First-principles data

When H interstitial in low-density amorphous InGaZnO4 (5.24 g/cm³) (168-atom supercell, sample 1, E_F at the CBM, referenced to ½H2) is calculated with HSE06 (remark: a learned potential made the glass; the activation energy is too high, to judge by measurements), the E_form,min + E_mig (long-range), charge +1 is 0.44 eV.
We ran scalar-relativistic r²SCAN on an isolated pair of neutral W and Bi atoms (lowest electronic state found, classical scattering by the repulsive part of the potential, W striking Bi at rest, by laboratory energy) (remark: not checked against measurements) and found that its nuclear stopping power per unit atomic number density at 188 eV is 574 eV Å², its nuclear stopping power per unit atomic number density at 564 eV is 1120 eV Å², its nuclear stopping power per unit atomic number density at 1880 eV is 2180 eV Å² and its nuclear stopping power per unit atomic number density at 5639 eV is 3790 eV Å².
When the etch step (*Si)2(*SiH)Si(OH) + H2O(g) + H2O(g) → (*Si)(*SiH)Si(OH)2 + *SiH + H2O(g) (H2O breaking the Si-Si back bond, with a second H2O as the proton's relay) on Si(100)-(2×1), with one H on each dimer atom (1.18 nm² cell) is calculated with ωB97M-V//r²SCAN+rVV10 with a CCSD(T) cluster correction (remark: r2SCAN+rVV10 missed its lab check on barriers), the ΔE‡ relative to the adsorbed state is 2.00 eV, the TS energy relative to separated reactants is 1.10 eV and the reverse reaction barrier with the products still adsorbed is 1.82 eV.
When the gas-phase dissociation MeSO3H⁺ → CH3SO2 + OH⁺ (parent molecule: methanesulfonic acid) is calculated with ωB97M-V//ωB97X-D3(BJ) (remark: not checked against measurements), the E_diss at 0 K is 5.88 eV.
We ran r²SCAN on an O vacancy with added 2 Cl near the interface of amorphous SiO2 on amorphous InGaZnO4 (model 2) (0.5 Å into the amorphous InGaZnO4 from interface 1) (remark: one site in one model; includes a wider rearrangement of the stack; a lower structure may be missing; not checked against measurements) and found that its ΔE of the passivation reaction with Cl2 molecules as reference, E_F = midgap of a-InGaZnO4 (ΔE < 0 exothermic) is -2.43 eV and its ΔE_rxn for passivation from 2 HCl releasing H2 (exothermic negative), at mid-gap E_F of amorphous InGaZnO4 is -0.50 eV.
When a free-standing (001) film of 6 cation layers cut from polar orthorhombic (Pca21) Hf0.5Zr0.5O2 (polar axis c, Hf and Zr in alternate planes, 1×2 cell, with 2 × (OH⁻ added on the positive face and H⁺ added on the negative face), doped with 1 La for Hf and 1 interstitial H per 53 Å² cell, dopants in the outermost cation layer at the polarization's negative face) is calculated with PBEsol on r²SCAN+rVV10 geometries (remark: not checked against measurements), the dissolution energy of hexagonal La2O3 together with H2O (displaced host cations form monoclinic HfO2) is -2.033 eV per La.
When the reaction SnH4(g) + H* → SnH3* + H2(g) (exchange with a surface group; the two bonds swap partners) at a surface Ge atom next to Si on Si(001)-2x1:H (lateral cell area of 2.36 nm²) is calculated with transition-state theory on HSE06-D3(BJ)//r²SCAN+rVV10 (remark: not checked against measurements), the lg(k/s⁻¹), adsorbed state → TS, at 800 °C is 3.8.
We ran PBEsol on rutile TiO2 ((110) film at -3% biaxial strain, space group Imma, the ideal rutile cell's axes a ≤ b) (remark: not checked against measurements; functionals give different space groups) and found that its cell parameter a is 4.583 Å, its cell length b is 4.583 Å, its c lattice parameter is 2.851 Å, its volume per f.u. is 29.89 Å^3 and its maximum angular distortion of the unit cell from 90° is 3.1 deg.
When the Si atom adsorbed on the Si-terminated C49-HfSi2(021) surface (as-cleaved surface cell kept, top atoms shifted to the lowest minimum found) is calculated with RPBE (remark: not checked against measurements; uses lower magnetic states in which it wasn't relaxed), the effective formation energy for the stoichiometric composition of the bulk at 300 °C, relative to that bulk is 0.24 eV.
We ran r²SCAN+rVV10 on Hf0.5Zr0.5O2 in space group Pca2₁ (No. 29) (ε = -2% (biaxial), (001) film, Hf16Zr16O64 SQS supercell, uniform P reversal, spacer and polar layers trading places) and found that its mean anion displacement between the two polarization states, relative to the cations is 0.606 Å and its effective charge per anion over the polarisation reversal path is -2.03 e.
We ran r²SCAN+rVV10 on tetragonal (P42/nmc) HfO2 with Gd on 12.5% of the cation sites, Ce on 6.25% of the cation sites and compensating vacancies on 3.12% of the O sites (stress-free, one quasi-random Hf26Gd4Ce2O62 cell) (remark: the tetragonal cell is distorted, and is tetragonal only on average) and found that its effective CN of O is 3.4 and its mean bond length around O is 2.157 Å.
We ran r²SCAN-D4//ωB97X-D3(BJ) on the gas-phase dissociation ZnH(NEt2) → ZnH + NEt2 (remark: not checked against measurements) and found that its dissociation energy at 0 K is 2.87 eV.